- SiBr3Cl adsorbed on the Si-terminated (112) surface of tetragonal MoSi2: rev-vdW-DF2 intra-adsorbate Cl–Si bond length 2.04 Å, max. Si-Br bond length (adsorbate) 2.22 Å